In2Ga4ScAlO12 [P1, #1] by GGA-PBE → average distance between Sc and its 6 nearest neighbours 2.136 Å